Calculated properties

Formula; Space group; System; Functional; Remark; Result
baddeleyite-type hafnium(IV) oxide; -; Pd incorporated on the Hf sublattice, charge -1, spin 1/2, about C1 symmetry, nucleus: O with 3 Hf at 2.07 to 2.18 Å and 1 Pd at 2.24 Å, 2.24 Å from the atom with the most spin; hybrid DFT (HSE06); -; net p spin on the atom (in its PAW sphere) 0.081 electrons
(101)-oriented alpha-cristobalite SiO2 with 4.9 Q3 Si-OH surface sites per nm²; -; "band of the bend of OH bonded to Si (the higher in wavenumber of 2 such; one mode per cell) at the reacting site after the step O-H* + SiMe3(OMe) → O-SiMe2(OMe)* + CH4, 1.6 nm² supercell"; DFT-PBEsol; "not checked against measurements; the product may have lower forms"; infrared intensity (per cell, field normal to the surface) 4.8 km/mol
bixbyite diindium trioxide; -; N incorporated on the O sublattice, μ_tot(q = +3) = 2 μB, μ_tot(q = +2) = 1 μB; DD-r2SCAN + one-dimensional multiphonon theory with HSE06 coupling; "from an extrapolated curve; such values missed their lab check badly, and real capture can be far faster"; direct multiphonon capture cross-section at 300 K (electron capture at charge +3) 1.2e-14 cm²
uncovered (0001) face of ruthenium; -; "C atom (bonded to 3 H and N; one of 8 alike) of intact adsorbed Ti(NMe2)4, areal coverage of 0.99 per square nanometer"; r2SCAN ΔSCF on r2SCAN+rVV10 geometries; not checked against measurements; "core-level C 1s binding-energy shift (relative to C bonded to 3 H and N in gaseous Ti(NMe2)4, a mean over 8 such atoms, after adding the adsorbate-free surface's work function) -0.34 eV; initial-state part of the C 1s shift (relative to C bonded to 3 H and N in gaseous Ti(NMe2)4, a mean over 8 such atoms, after adding the adsorbate-free surface's work function) 2.02 eV; final-state (screening) part of the C 1s shift (relative to C bonded to 3 H and N in gaseous Ti(NMe2)4, a mean over 8 such atoms, after adding the adsorbate-free surface's work function) -2.36 eV"
4L GaS (AbbA/BaaB/AccA/CaaC); -; stacking sequence read from the bottom up, capital letters denote anions; r2SCAN+rVV10; not checked against measurements; "share of the conduction band minimum on layer 1 from the bottom 14 %; share of the conduction band minimum on layer 2 from the bottom 37 %; share of the conduction band minimum on layer 3 from the bottom 35 %; share of the conduction band minimum on layer 4 from the bottom 15 %"
Ni3Al (trinickel aluminide); Pm-3m; Al randomly substituted for Ni, 2.9 defects per 100 total sites or 4% of Ni sites, initial moments parallel, no phonons, isotropic average, spin-up and spin-down conductivities summed; r2SCAN + Kubo-Greenwood on PBEsol geometries; "the extrapolation to zero broadening is over 20% unsure; spin mixing could raise it; spin-orbit coupling, which is left out, would probably raise it; any ferromagnetism of this host is weak, and may not be real; this functional tends to overestimate metals' moments"; "residual resistivity 19.3 μΩ cm; residual resistivity per defect concentration 6.7 μΩ cm per % of sites"
amorphous InGaZnO4 quenched at 3 K/ps; -; "Ga atom (bonded to 5 O; 3.49 Å from the defect) at an O vacancy with one H 2.9 Å away (charge -1; as H on metal; the missing O was bonded to 3 In; the metals nearest to the vacant site are In at 1.9 Å, In at 1.9 Å, In at 2.0 Å, Zn at 2.9 Å and Ga at 3.5 Å)"; DFT (r2SCAN); "such values missed their lab check; a learned potential made the glass; metals trap two of the electrons, and in HSE06 such forms are almost never as stable as charge +1; includes a lasting rearrangement of the glass"; "quadrupole coupling C_Q of ⁷¹Ga -21.1 MHz; field-gradient asymmetry η 0.69"
freestanding ZrO2 membrane with (101) faces and 6 cation layers, derived from the tetragonal P42/nmc polymorph; -; Miller indices for a 3.6 × 3.6 × 5.2 Å cell, 1×2 supercell, unpassivated, 2 Al_Zr + 1 V_O per 91 Å² cell, dopants in the subsurface cation layer; r2SCAN on r2SCAN+rVV10 geometries; "not checked against measurements; includes a move of the O vacancy to the surface"; "solution energy (taking up corundum and giving off monoclinic ZrO2) 0.453 eV per Al; change on doping in the vacuum-level step (face near the dopants minus far face) -0.53 eV"
GaN (gallium mononitride); -; vacancy-Al pair (Va_Ga–Al_Ga), μ_tot(q = -2) = 1 μB, μ_tot(q = -3) = 0 μB; DFT (r2SCAN); such values missed their lab check; emission width at 0 K (hole capture at charge -3) 0.29 eV
Ti(CH3CH(CH3)O)4 adsorbed on Si-terminated C54-TiSi2(111); -; -; r2SCAN+rVV10//rev-vdW-DF2; the same calculation in rev-vdW-DF2 missed its lab check on binding energies; "harmonic free energy of adsorption at 10 Pa (200 °C) -0.38 eV; harmonic free energy of adsorption at 10 Pa (300 °C) -0.04 eV; harmonic free energy of adsorption at 10 Pa (400 °C) 0.30 eV"
amorphous indium gallium zinc oxide with an atomic ratio of In:Ga:Zn = 3:1:1; -; "O atom (bonded to 1 In, 1 Ga and 1 Zn; 3.83 Å from the defect) at an O vacancy holding two H (charge +2; as one H on metal and a hydroxyl; the missing O was bonded to 2 In and 1 Ga; nearest metals Ga at 1.7 Å, In at 2.3 Å, In at 2.9 Å, In at 3.3 Å and Zn at 3.4 Å)"; HSE06 on r2SCAN geometries; "such values missed their lab check; a learned potential made the glass; includes a lasting rearrangement of the glass"; quadrupole coupling C_Q of ¹⁷O 5.47 MHz
amorphous indium gallium zinc oxide with an atomic ratio of In:Ga:Zn = 1:3:6; -; "O atom (bonded to 1 In and 3 Zn; 2.11 Å from the defect) at an O vacancy (charge +2; the missing O was bonded to 1 In and 3 Zn; nearest metals Zn at 2.2 Å, Zn at 2.2 Å, Zn at 2.3 Å, In at 2.4 Å and Zn at 3.0 Å)"; LAK on r2SCAN geometries; "such values missed their lab check; a learned potential made the glass; includes a lasting rearrangement of the glass"; quadrupole coupling C_Q of ¹⁷O 1.54 MHz
isolated Zn(ads) at step B (triangular microfacet) of Hf(0001); -; -; transition-state theory on r2SCAN+rVV10 with PBEsol's prefactor; "this method missed its lab check on barriers; the slab's magnetism may be an artefact"; "rate per path of hopping along the step's foot (25 °C) 2600 s⁻¹; rate per path of hopping along the step's foot (100 °C) 160000 s⁻¹; rate per path of hopping along the step's foot (250 °C) 1.7e+07 s⁻¹; rate per path of hopping along the step's foot (400 °C) 2.3e+08 s⁻¹"
interstitial C near the interface of SiO2 with the ±c faces of 4H-SiC; -; 2.1 Å into the amorphous SiO2 from interface 1, the Si face, (0001), of 4H-SiC against SiO2, bonded to 1 O at charge +2, bonded to 1 H + 1 O + 1 Si at charge -1; hybrid DFT (HSE06); "one site in one model; a metastable level; the defect moves or rebonds away from this site; this method missed its lab check; includes rebonding"; "vertical level above valence band of 4H-SiC (charge +1 to 0) 3.42 eV; relaxation energy after the vertical transition (charge +1 to 0) 3.11 eV; mass-weighted displacement ΔQ between the charge states (+1/0) 8.0 amu^½ Å"
α-aluminum(III) oxide; R-3c; Ga-C pair (Ga_Al–C_Al), charge +3, spin 1, about C1 symmetry, nucleus: Al with 6 O at 1.82 to 1.99 Å, 1.88 Å from the atom with the most spin; hybrid DFT (HSE06); the isotropic part lacks core polarization; "isotropic ²⁷Al hyperfine coupling a -12.8 MHz; axial ²⁷Al hyperfine coupling b (A∥ = a + 2b) 0.62 MHz"
Li-doped ZnO in the planar-constrained layered hexagonal phase (8.33% cation substitution, compensating vacancies at 4.17% of O sites); -; unstressed, disorder represented by a single Zn44Li4O46 quasirandom cell; DFT (LDA); not checked against measurements; "lattice constant a 3.383 Å; lattice constant c 4.352 Å"
zinc-blende SiGe; F-43m; vacancy-B pair (Va_Si–B_Ge), an ordered alloy, charge 0, C3v symmetry, local vibrational mode: the 3rd highest of 3, 2-fold degenerate, in a phonon gap; PBEsol at r2SCAN's lattice; "its lab check passed, but had no case like this; may depend on the cell's size and k-points"; harmonic wavenumber 265 cm-1
gallium zinc oxide (amorphous, 1 Ga per 5 Zn); -; "O atom (bonded to 1 Ga and 2 Zn; 3.13 Å from the defect) at interstitial H (charge -1; as H on metal; nearest metals Zn at 1.6 Å, Zn at 1.7 Å, Zn at 2.8 Å, Zn at 3.1 Å and Zn at 3.2 Å)"; DFT (r2SCAN); "not checked against measurements; a learned potential made the glass; usually not the lowest form at this charge; includes a lasting rearrangement of the glass; without the cell's charged background, about 0.2 eV higher per unit of positive charge; with the core hole its sign may differ"; "initial-state O 1s binding-energy shift (relative to its element's mean in the defect-free film) -0.41 eV; initial-state O 1s binding-energy shift (relative to the same atom without the defect) 0.00 eV"
indium zinc oxide (amorphous, 2 In per 1 Zn); -; "O atom (neighbours Zn at 1.92 Å (which has 4 O), Zn at 2.02 Å (4 O), Zn at 2.05 Å (3 O), In at 2.23 Å (5 O); 2.67 Å from the defect) at interstitial H (charge -1; as H on metal; nearest metals Zn at 1.7 Å, In at 2.1 Å, In at 3.0 Å, Zn at 3.3 Å and In at 3.9 Å)"; DFT (r2SCAN); "not checked against measurements; a learned potential made the glass; usually not the lowest form at this charge; without the cell's charged background, about 0.2 eV higher per unit of positive charge; with the core hole its sign may differ"; "initial-state O 1s binding-energy shift (relative to its element's mean in the defect-free film) -0.42 eV; initial-state O 1s binding-energy shift (relative to the same atom without the defect) -0.44 eV"
reaction Pt(CO)* → Pt* + CO* on Si-terminated PtSi(011) (axes b < a < c) precovered with 5.1 Cl per nm²; -; 1.58 nm² surface supercell; RPBE//rev-vdW-DF2; "the surface itself rearranges; the top lies below the separated reactants or products"; "activation barrier from the adsorbed reactant 1.57 eV; reverse activation barrier from the separately adsorbed products -0.03 eV; energy of the transition state less that on the clean surface, both relative to the gas 0.83 eV"
F hopping along the coincidence-site interface of Rh(111) with Si-terminated cubic 3C-SiC(111); -; 4:3 surface unit cells, twist angle 30°, in-plane strain in SiC of 0.7% and 0.7%; DFT (r2SCAN); "this method missed its lab check; an idealized interface"; "energy of the substitutional F above the most stable state of F there 0.00 eV; energy of the pair of substitutional F and a vacancy on Rh sites above the most stable state of F there 0.28 eV; energy of the interstitial F above the most stable state of F there 1.30 eV"
(10-10)-oriented AlN with one Al–OH bond per surface Al and one N–H bond per surface N; -; "etch step *Al + *NH2 + HCl(g) → *Al-Cl + NH3(g) (HCl turning NH2 into NH3; once the site has reacted with 1 HCl), 0.93 nm² supercell"; HSE06-D3(BJ)//r2SCAN+rVV10; "not checked against measurements; includes the relief of any strain from the step before; other bonds change too; the surface is metastable, as it has a lower form"; "reaction energy (from the separated reactants to the separated products) 0.01 eV; reaction energy (from the separated reactants to the adsorbed products, before desorption) -0.19 eV"
reaction RhCl(CO)2* + Si* → Rh(CO)2* + SiCl* on Si-terminated MnP-type RhSi(011) (axes b < a < c) precovered with 12.6 Si per nm²; -; 1.58 nm² surface supercell; harmonic transition-state theory on RPBE//rev-vdW-DF2; "the surface itself rearranges; an adsorbed state may be short-lived; it may split as it lands; the search may have missed a lower arrangement of the layer; may be too fast, as any rise to the separated fragments isn't counted"; "log10 of the forward rate constant in s⁻¹ (200 °C, per site at unit coverages) 7.8; log10 of the forward rate constant in s⁻¹ (300 °C, per site at unit coverages) 8.7; log10 of the forward rate constant in s⁻¹ (400 °C, per site at unit coverages) 9.3"
interstitial S atom beneath the Cu(100) surface; -; areal sulfur concentration 1.7 nm⁻², lowest-energy configuration with the atom 2.15–4.3 Å below the surface; rev-vdW-DF2; -; "height of S above the clean surface's top atoms -3.82 Å; distance from S to the nearest Cu 2.09 Å; Bader charge of S -0.64 e"